First-principles data

Compound  Space group  Theory  Result
trigonal ZrSc₃Ge₂C₂  P3m1  DFT (r2SCAN)  reflectance (λ = 450 nm) 48 %; reflectance (λ = 550 nm) 56 %; reflectance (λ = 633 nm) 55 %; reflectance (λ = 650 nm) 55 %
triclinic VOF₂  P1  r²SCAN+U  calculated E_g (direct) 1.40 eV
YPt2CuGa  I-4m2  DFT (r2SCAN)  formation energy from the elements -0.84 eV per atom
orthorhombic CuP₂  Pna2₁  DFT (r2SCAN)  density of electronic states at ε_F 0.34 per eV per atom
monoclinic NpBi₂Na₃Te₆  C2/m  r²SCAN+rVV10  energy separation to the next valence band of the same spin 0.04 eV
monoclinic Ti₂K₆O₇  P2₁/c  DFT (r2SCAN)  energy above the convex hull 3 meV per atom; atomisation energy per atom 4.71 eV per atom; volumetric mass density 2.57 g/cm^3
orthorhombic Zn₂CuIr  Cmmm  DFT (r2SCAN)  unscreened plasma frequency 6.57 eV; root-mean-square Fermi velocity 9.52 ×10⁵ m/s; electrical resistivity times electron MFP 11.0 ×10⁻¹⁶ Ω m²; ħω_p,min 4.89 eV; maximum plasma energy ħω_p 7.87 eV; product of bulk resistivity and mean free path (ρ_0λ) along the optimal axis 7.76 ×10⁻¹⁶ Ω m²
orthorhombic CuNaRb₂Br₅  Cmc2₁  r²SCAN+U+rVV10  EFG V_zz (Na) 0.35 ×10²¹ V/m²; sodium electric field gradient (EFG) asymmetry parameter 0.75; modulus of the sodium nuclear quadrupole coupling e²Qq/h 0.890 MHz; highest NQR transition frequency for Na 0.485 MHz; EFG V_zz (Cu) -12.9 ×10²¹ V/m²; copper electric field gradient (EFG) asymmetry parameter 0.08